Simulation summary

formula; symmetry; system; functional; CBM depth below vacuum [eV]
ScZnInO₄ (scandium zinc indium oxide); R3m, no. 160; (112̄0) surface, 6.8 Å thick; DFT-PBEsol; 3.62
sodium antimonite (NaSbO₂); C2/c, no. 15; (110) surface, 9.2 Å thick; WC; 2.20
PbSnSSe(112̄0) slab; R3m, no. 160; 4.2 Å thick; HSEsol; 3.25
ZnSe; -; (110) film, about 8 Å thick, with Te for the outermost Se; revPBE; 3.13